optB88-vdW//rev-vdW-DF2 run on reaction O2* → 2 O* on Al-terminated RuAl(100) precovered with 16.7 O per nm², supercell area of 1.07 nm² (remark: the same calculation in rev-vdW-DF2 missed its lab check on clean surfaces' barriers; the surface itself rearranges; the layer rearranges into a lower form than its reference; it may split as it lands; the layer has a lower arrangement that the search missed; the barrier may be too high, as the path starts above the reactants' lowest state; counts from the reactant's rearranged layer; the top may be too high, as its layer is in a higher form than the reactant's; no saddle was found on the path) finished: Ea along the proposed path (from the adsorbed reactant) = 0.25 eV
DFT-LDA run on parallel bilayer of Bi2Se3 on InSe sliding from AbbA BcAbC to AbbA CaBcA stacking, stacking written from the bottom layer up, anion sites capitalized, lattice mismatch fully accommodated by strain (remark: not checked against measurements; the LDA lacks long-range dispersion) finished: interlayer binding energy (in AbbA CaBcA stacking) = 12.66 meV/Å²